Computed values

crystal, symmetry, system, functional, remark, result
cubic Ge, Fd-3m, "substitutional Sb on the Ge site at the Lomer dislocation core, Burgers vector 1/2⟨110⟩, line along ⟨110⟩, glide plane (001), core structure: 5/7 ring, one defect per 16.1 Å of line", r2SCAN meta-GGA, this method missed its lab check in Si; the clean dislocation would itself be charged; the crystal between the cell's cores is strongly sheared, "binding energy to the dislocation (positive if they attract, charge +1) 0.41 eV"
cubic Si, Fd-3m, "magnesium interstitial at the 30° Shockley partial, Burgers vector 1/6⟨112⟩, line along ⟨110⟩, glide plane (111), core structure: glide set, with its core atoms paired along the line, one defect per 15.4 Å of line", HSE06 on r²SCAN geometries, the same calculation in r2SCAN missed its lab check, "binding energy to the dislocation (positive if they attract, Fermi level at mid-gap, charge +1 at the core and +2 in the bulk) 1.02 eV; binding energy to the dislocation (positive if they attract, charge +2) 0.94 eV; binding energy to the dislocation (positive if they attract, charge +1) 1.37 eV"
hexagonal CSi, P6_3mc, "Ti dopant on the Si sublattice at the C core of the 30° Shockley partial on the basal plane, 4H polytype, Burgers vector 1/3⟨1-100⟩, line along ⟨11-20⟩, glide plane (0001), core structure: glide set, with its core atoms paired along the line, one defect per 12.3 Å of line", HSE06 on r²SCAN geometries, the same calculation in r2SCAN missed its lab check in Si, "binding energy to the dislocation (positive if they attract, charge 0) 0.64 eV"
cubic Mo, Im-3m, "Hf_Mo at the 1/2⟨111⟩ screw dislocation, slip vector 1/2⟨111⟩, line sense along ⟨111⟩, one defect per 8.1 Å of dislocation length", r²SCAN on PBEsol geometries, this method missed its lab check in other metals, binding energy to the dislocation (positive if they attract) 0.10 eV